Computed values

With r²SCAN+rVV10//rev-vdW-DF2, we obtain for the dissociation of adsorbed CH3O into adsorbed CH3 and O on Ru(0001) (remark: the same calculation in rev-vdW-DF2 missed its lab check) a transition-state energy relative to the adsorbed reactant of 1.35 eV. With RPBE//rev-vdW-DF2, we obtain for the elementary step Al(CH3)Br* + * → AlBr* + CH3* on Mo(111) a transition-state energy relative to the adsorbed reactant of 0.34 eV. With RPBE//rev-vdW-DF2, we obtain for the surface reaction Al(acac)(ads) → Al(ads) + acac(ads) on Rh(211) (acac: acetylacetonate) a transition-state energy relative to the adsorbed reactant of 1.82 eV.